| Formula | System | Method | Remark | Result |
|---|---|---|---|---|
| O-deficient site (V_O) with added F close to the a-Al2O3/a-InGaZnO4 interface | 1.2 Å into the a-Al2O3 from interface 1 | HSE06 | one site in one model; includes a wider rearrangement of the stack; a lower structure may be missing; not checked against measurements | defect passivation energy, F2 molecule reference, mid-gap Fermi level of amorphous InGaZnO4 (negative = energy released) -2.49 eV; ΔE of the reaction defect + HF → passivated defect + 1/2 H2 at EF = midgap of amorphous InGaZnO4 (ΔE < 0 exothermic) 0.42 eV |
| Si dangling bond (backed by two O and one Si) with added F near the interface of SiO2 on Si(110) | 1.4 Å into the a-SiO2 from interface 1 | HISS | one site in one model; the site was built around H, so may be tight; a lower structure may be missing; not checked against measurements | energy of the passivation reaction with respect to free F2 molecules, for a Fermi level at the center of the Si bandgap (negative values exothermic) -5.97 eV; HF passivation energy E_pass with 1/2 H2 evolved (EF = Ev + Eg/2 of Si, exothermic if negative) -2.93 eV |